Q: What does r2SCAN+rVV10 give for Al0.75Sc0.25N (wurtzite), Mg content 8.33% and Si content 8.33% of cation sites (0 GPa, one Al28Sc12Si4Mg4N48 quasirandom supercell, spatially uniform +P to −P switching through P6_3/mmc) (remark: this method missed its lab check; real films switch at far lower fields)?
A: The intrinsic coercive field from the maximum slope of the switching path, forward is 16.9 MV/cm and the backward intrinsic coercive field (maximum-slope estimate from the switching path) is 16.9 MV/cm.

Q: What does ωB97M-V/SMD//B3LYP-D4 with no outer waters give for [WO(C6H6O7)(OH)(H2O)](aq) (distorted octahedral, doublet, ligand bound by 1 alcohol OH and 2 carboxyl O, protonated at carboxyl O and coordinated alcohol O; ligand, in any protonation state: citrate)?
A: The IAO charge on W is 1.92 e, the IAO-based charge of coordinated citrate is -1.10 e, the intrinsic atomic orbital (IAO) charge of the hydroxo ligand is -0.44 e, the net charge on the oxo O atom from IAO population analysis is -0.64 e, the IAO charge on the water ligand is 0.26 e and the charge of the most positive hydrogen atom in the intrinsic atomic orbital basis is 0.459 e.

Q: What does r2SCAN + transition-state theory with r2SCAN vibrations give for Si vacancy in WSi2 in I4/mmm (remark: this method missed its lab check on diffusion in compounds)?
A: The log10 of the defect diffusivity in the basal plane in cm²/s at 300 °C is -7.8.

Task: estimate the r2SCAN+rVV10 result for a parallel bilayer of GaS with its upper layer shifted 5/12 of the cell's long diagonal from AbbA AbbA stacking (at +4% biaxial strain, sites lettered from the bottom, anions in capitals, AbbA BccB is at 1/3) (remark: not checked against measurements).
Answer: total energy relative to the AbbA BccB-stacked bilayer 9.65 meV per unit cell, perpendicular distance between facing atomic planes of neighbouring layers 3.192 Å and Δφ (electrostatic potential in vacuum, above minus below) 2.8 mV

Task: estimate the r2SCAN + harmonic transition-state theory result for O migration by the interstitial mechanism in PtAl2 in Fm-3m (remark: not checked against measurements; the lowest interstitial has a host atom off its site, which may take a high barrier to reach; in the undisturbed crystal it would dissolve less, bind to vacancies more strongly and perhaps move faster; reaching this path from the most stable site may cost more).
Answer: common logarithm of the diffusion constant in m² s⁻¹ at 100 °C -19.4, common logarithm of the diffusion constant in m² s⁻¹ at 400 °C -14.2, common logarithm of the diffusion constant in m² s⁻¹ at 800 °C -11.7, apparent activation energy of the diffusion coefficient at 400 °C 0.87 eV and log₁₀[D₀/(m² s⁻¹)] at 400 °C -7.7

Task: estimate the r2SCAN result for Ag_i in amorphous HfO2 (in the 0 charge state, mean over the most stable site of each cell) (remark: not checked against measurements; a learned potential made the glass; an electronic state is unsure; the glass settled further in some cells).
Answer: incorporation energy with respect to bulk Ag 2.44 eV and formation energy with μ_Ag set to the energy of an isolated Ag atom -0.43 eV

Q: What does r2SCAN give for a silicon substitutional on aluminum in cubic AlSb (-1 charge state, Si relaxes to an interstitial-like position next to the vacated site)?
A: The off-center displacement of Si is 1.69 Å.

Task: estimate the r2SCAN result for VN in Fm-3m (tensile loading in the [110] direction, uniaxial stress state) (remark: in r2SCAN the structure is unstable, or nearly so, even before it's strained).
Answer: dilatation at 1% applied strain in tension 0.4 %, dilatation at 2.5% applied strain in tension 1.0 %, dilatation at 5% applied strain in tension 1.8 %, dilatation at 7.5% applied strain in tension 2.2 %, dilatation at 10% applied strain in tension 2.7 % and dilatation at 12.5% applied strain in tension 3.4 %

Task: estimate the PW6B95-D3(BJ)//ωB97X-D3(BJ) result for the gas-phase abstraction Ru(EtCp)(dmpd) + F → Ru(CH3C(CH2)CHC(CH2)CH2)(EtCp) + HF (dmpd: 2,4-dimethylpentadienyl) (remark: the same calculation in ωB97M-V missed its lab check on activation energies).
Answer: activation enthalpy ΔH‡ at 298 K for the doublet pathway from isolated reactants -125.9 kJ/mol

Task: estimate the r2SCAN+rVV10 result for a C atom (in CHF2; bonded to H and 2 F, and to N of the surface) of reacted CF2 (turned into CHF2 (with H from the slab, on N)) on silicon (100) surface (2×1) whose dimers each carry one hydrogen atom and one NH2 group, with all the groups on the same side of the row (areal coverage of 0.85 per square nanometer) (remark: other products may be lower).
Answer: C-H bond distance 1.09 Å, length of the shortest carbon–fluorine bond 1.37 Å, max. C-F bond distance 1.40 Å, adsorbate–surface C–N bond length 1.38 Å and z coordinate relative to the highest non-hydrogen atom of the slab without adsorbate 1.1 Å

Q: What does r2SCAN give for S in place of Cu at the metastable CSL interface of Al-terminated θ-CuAl2 (001) and Ta-terminated TaN (0001) in the WC structure type (solute occupying an Cu site 3.2 Å from the interface plane, one per 1.08 nm², surface cells matched 3:15, rotated by 15°, TaN strained 0.1% and -3.7%) (remark: not checked against measurements; an idealized interface, with no sites tried inside the TaN; the clean interface may be only metastable; the solute relaxes over 1 Å off that site)?
A: The segregation energy from its most stable form, off the lattice sites beside an empty Cu site, in bulk CuAl2 (negative if bound) is -1.45 eV.

Task: estimate the LDA result for a bilayer of α-In2Se3-type Ga2Te3 (fourfold side up) on α-In2Se3-type Ga2Te3 (fourfold side down) midway between AbBcA BaCcB and AbBcA CbAaC stacking (stacking order: bottom → top, anions: uppercase) (remark: not checked against measurements; rough, as the gap is nearly or fully closed; a layer's own planes slip at some shifts, so it may keep its form only by symmetry).
Answer: perpendicular distance between facing atomic planes of neighbouring layers 3.063 Å

Task: estimate the rev-vdW-DF2 with HSE06 band edges result for a cadmium substitutional on zirconium in orthorhombic PbZrO3 (using elemental reference phases for the atomic chemical potentials) (remark: not checked against measurements).
Answer: defect formation energy with E_F halfway between the VBM and CBM 7.08 eV and stable charge state q at midgap E_F -2 e

Q: What does r2SCAN+rVV10 give for the reaction Si-O + HBr → Si-Br + H-O of one molecule with one Si-O bond in SiO2 glass of ordinary density modelled by the bond-switching method (for one 1.64 Å Si–O bond chosen for its low-energy transition state, attacked Si coordinated by 4 O, leaving O by 2 Si, Si–O–Si angle 113°) (remark: barely checked against measurements; the glass is a bond-switching model; probably about 0.2 eV too low, to judge by coupled cluster on molecules; the highest of 2 saddles)?
A: The transition state energy E_TS (referenced to the free gas and pristine glass) is 0.63 eV and the E_a (from the molecule's lowest state next to the bond) is 0.89 eV.

Q: What does r2SCAN give for BeSe in F-43m (tensile loading in the [111] direction, uniaxial stress state) (remark: not checked against measurements)?
A: The ε_eng at peak tensile stress is 12.5 %.

Q: What does HSE06 give for a germanium substitutional on aluminum adjacent to a calcium substitutional on aluminum in alpha-Al2O3 in R-3c (charge +1, spin 1/2, about C1 symmetry, nucleus: Al with 6 O at 1.84 to 1.98 Å, 1.87 Å from the atom with the most spin) (remark: the isotropic part lacks core polarization)?
A: The ²⁷Al Fermi contact coupling A_iso is -11.6 MHz and the ²⁷Al anisotropic hyperfine constant b (A∥ = a + 2b) is 0.75 MHz.